{"formula": "NiAs-type AlAs", "sg": "P63/mmc", "case": "Na substituting for Al, 4.17% Na", "xc": "DFT-r2SCAN", "a [angstrom]": 3.770, "unit-cell parameter c [angstrom]": 5.936, "mean distance between the dopant and its 6 nearest neighbours [angstrom]": 2.781, "volume change per atom [%]": 1.013}
{"formula": "AgCuInGaSe4", "sg": "I-4", "case": "Zn substituting for Cu, 1 in 4", "xc": "DFT-r2SCAN", "a [angstrom]": 5.934, "unit-cell parameter c [angstrom]": 11.43, "mean distance between the dopant and its 4 nearest neighbours [angstrom]": 2.477, "volume change per atom [%]": 1.761}